DFT results

r2SCAN+rVV10 with HSE06 band edges run on I4/mmm Ba2ZrO4(001) on I41/amd Mg2NF(001), fit 2 finished: valence offset (film less substrate) = -1.90 eV, conduction offset (film less substrate) = -0.965 eV
r2SCAN+rVV10 with HSE06 band edges run on Ia-3 Dy2O3(110) on I4/mmm CsAuCl3(112) (remark: 4f levels left out) finished: valence offset (film less substrate) = -0.146 eV, conduction offset (film less substrate) = 4.51 eV
r2SCAN+rVV10 with HSE06 band edges run on R-3m Cs2O(10-14) on Pm-3m BaSnO3(100) finished: valence offset (film less substrate) = 1.72 eV, conduction offset (film less substrate) = 1.40 eV
r2SCAN+rVV10 with HSE06 band edges run on InSe(0001) [P63/mmc]/RbDyS2(0001) (remark: 4f levels left out) finished: valence offset (film less substrate) = -1.26 eV, conduction offset (film less substrate) = -3.28 eV
r2SCAN+rVV10 with HSE06 band edges run on LaYO3(110)/MgNb2O6(100) finished: valence offset (film less substrate) = 0.837 eV, conduction offset (film less substrate) = 2.01 eV
r2SCAN+rVV10 with HSE06 band edges run on BaS3(100)/La4O4Se3(100) finished: valence offset (film less substrate) = -0.574 eV, conduction offset (film less substrate) = -0.351 eV
r2SCAN+rVV10 with HSE06 band edges run on LiBr(100)/ZnSe2(100) finished: valence offset (film less substrate) = -1.65 eV, conduction offset (film less substrate) = 2.83 eV
r2SCAN+rVV10 with HSE06 band edges run on BiO2(11-1)/CaO2(001) finished: valence offset (film less substrate) = -1.11 eV, conduction offset (film less substrate) = -3.91 eV
r2SCAN+rVV10 with HSE06 band edges run on TiO2(110) [P42/mnm]/cubic CdSe(110) finished: valence offset (film less substrate) = -2.34 eV, conduction offset (film less substrate) = -0.351 eV
r2SCAN+rVV10 with HSE06 band edges run on HfS2(0001)/Si2N2O(110) finished: valence offset (film less substrate) = 0.0932 eV, conduction offset (film less substrate) = -4.71 eV
r2SCAN+rVV10 with HSE06 band edges run on YVO4(100)/AgAlTe2(101) finished: valence offset (film less substrate) = -3.64 eV, conduction offset (film less substrate) = -1.14 eV
r2SCAN+rVV10 with HSE06 band edges run on Cs2O(0001)/ScNbO4(010) finished: valence offset (film less substrate) = 4.15 eV, conduction offset (film less substrate) = 1.28 eV
r2SCAN+rVV10 with HSE06 band edges run on NaHoS2(10-14)/SrTiO3(100) (remark: 4f levels left out) finished: valence offset (film less substrate) = 1.74 eV, conduction offset (film less substrate) = 1.52 eV
r2SCAN+rVV10 with HSE06 band edges run on SiO2(110) [I-42d]/BaTe3(001) finished: valence offset (film less substrate) = -3.51 eV, conduction offset (film less substrate) = 2.94 eV
r2SCAN+rVV10 with HSE06 band edges run on InGaO3(0001)/rhombohedral CuAlO2(11-20), fit 2 finished: valence offset (film less substrate) = -2.35 eV, conduction offset (film less substrate) = -2.55 eV
r2SCAN+rVV10 with HSE06 band edges run on BaWO4(001)/NaCl(100) finished: valence offset (film less substrate) = -0.232 eV, conduction offset (film less substrate) = -0.701 eV
r2SCAN+rVV10 with HSE06 band edges run on AgAlTe2(101)/cubic GaN(110) finished: valence offset (film less substrate) = 1.39 eV, conduction offset (film less substrate) = 0.351 eV
r2SCAN+rVV10 with HSE06 band edges run on ZnV2O6(001)/BaGeF6(01-12) finished: valence offset (film less substrate) = 3.12 eV, conduction offset (film less substrate) = -1.85 eV
r2SCAN+rVV10 with HSE06 band edges run on F-43m CdSe(110) on Pnma GdAlO3(100), fit 2 (remark: 4f levels left out) finished: valence offset (film less substrate) = 2.18 eV, conduction offset (film less substrate) = -3.27 eV
r2SCAN+rVV10 with HSE06 band edges run on Ibam Ba2ZnSb2(110) on I-42d CuInSe2(101) finished: valence offset (film less substrate) = 0.198 eV, conduction offset (film less substrate) = 0.0712 eV
r2SCAN+rVV10 with HSE06 band edges run on SiO2(110) [I-42d]/BaSi2O5(100) finished: valence offset (film less substrate) = -0.568 eV, conduction offset (film less substrate) = 0.578 eV
r2SCAN+rVV10 with HSE06 band edges run on Bi2SiO5(100)/t-ZrO2(100) finished: valence offset (film less substrate) = 0.955 eV, conduction offset (film less substrate) = -1.00 eV
r2SCAN+rVV10 with HSE06 band edges run on HgCdTe2(001) [zincblende (100)]/MgTa2O6(100) finished: valence offset (film less substrate) = 3.39 eV, conduction offset (film less substrate) = -0.617 eV
r2SCAN+rVV10 with HSE06 band edges run on AlSb(110)/BaZnOS(110) finished: valence offset (film less substrate) = 0.976 eV, conduction offset (film less substrate) = -0.847 eV